Computed values

Q: What does RPBE give for F₂ on an otherwise clean Pt(111) surface (coverage 0.94 per nm², reacted: split into 2 × F (on Pt), 1 F-F bond opened) (remark: the same calculation in r2SCAN+rVV10 missed its lab check)?
A: The reactive adsorption energy from the gas (negative if exothermic) is -3.38 eV.

Task: estimate the HSE06-D3//r2SCAN+rVV10 result for HNMe2 adsorbed on GaN(0001), with OH on three in four of the top Ga atoms and H2O on the rest (coverage 0.95 per nm², reacted: C2H8N (with H from the surface, unbound)) (remark: not checked against measurements; the slab has an unscreened polarization field; the surface is metastable, as it has a lower form; other products may be lower).
Answer: reactive adsorption energy from the gas (negative if exothermic) -1.18 eV